First-principles data

Task: estimate the r2SCAN result for AlB2-type tantalum diboride in P6/mmm (8 GPa).
Answer: basal-plane resistivity due to electron-phonon scattering at room temperature 9.574 uOhm cm, c-axis ρ_e-ph at room temperature 9.461 uOhm cm, λ 0.951 and electronic MFP λ_e (T = 300 K) 6.603 nm
Experimentally, TaB2 (AlB2 type, P6/mmm) at ambient pressure has a resistivity of 33 μΩ cm. Experimentally, TaB2 (P6/mmm) at ambient pressure has a resistivity of 33 μΩ cm (298 K).